Simulation summary

bare Ru(0001) surface, tricarbonyl(trimethylenemethane)ruthenium adsorbed on a full inhibitor layer of (dimethylamino)trimethylsilane (bound by SiMe3(NMe2) → SiC5H14N* + ½ H2; 1.9 per nm²), 1.57 nm² surface unit cell, gas-phase pressure of 10 Pa by transition-state theory on r²SCAN+rVV10 (remark: not checked against measurements; it binds more strongly between the inhibitors; with estimated vibrations) => log10 of the equilibrium fractional coverage of the molecular (non-dissociated) precursor state at 250 °C, ignoring its reactions -10.1
TiN (100), bare, tricarbonyl(trimethylenemethane)ruthenium adsorbed on a full inhibitor layer of (dimethylamino)dimethyl(octyl)silane (bound by SiMe2(nOct)(NMe2) → SiC12H28N* + ½ H2; 1.1 per nm²), less one molecule per cell,, 1.78 nm² surface unit cell, gas-phase pressure of 10 Pa by transition-state theory on rev-vdW-DF2//r²SCAN+rVV10 (remark: not checked against measurements; its electronic state is in doubt; with estimated vibrations) => log10 of the equilibrium fractional coverage of the molecular (non-dissociated) precursor state at 250 °C, ignoring its reactions -3.9
a-HfO₂ surface covered with fluorine at 6.7 atoms/nm², tetrakis(dimethylamido)hafnium adsorbed, 1.19 nm² surface unit cell, gas-phase pressure of 10 Pa by transition-state theory on optB88-vdW//r²SCAN+rVV10 (remark: not checked against measurements; one patch of a glass that a learned potential made; the slab has a lower form) => log10 of the equilibrium fractional coverage of the molecular (non-dissociated) precursor state at 250 °C, ignoring its reactions 0.0
bare W(110) surface, MoF6 adsorbed on a full inhibitor layer of butanal (bound by butanal → C4H7O* + ½ H2; 4.0 per nm²), less one molecule per cell,, 1.48 nm² surface unit cell, gas-phase pressure of 10 Pa by transition-state theory on rev-vdW-DF2//r²SCAN+rVV10 (remark: not checked against measurements; with estimated vibrations) => log10 of the equilibrium fractional coverage of the molecular (non-dissociated) precursor state at 400 °C, ignoring its reactions 0.0